Calculated properties

| crystal | space group | method | mean electron mass [electron masses] |
|---|---|---|---|
| gamma0-lithium zinc orthosilicate | - | r2SCAN | 0.48 |
| Na₅CoO₂(CO₃) | #3 | r2SCAN+U | 1.10 |
| Cs2RbInBi2 | Ibam | r2SCAN+rVV10 | 0.13 |
| BaBeS2 | Ama2 | r2SCAN | 1.30 |